According to DFT-PBE, trigonal Ga$_4$Al$_3$BN$_4$As$_4$ (space group P3m1, #156) (remark: doubtful: it includes the strain energy of another functional's geometry) has an energy of mixing from GaAlNAs and GaBNAs in the P3m1 structure of 33.41 meV/atom.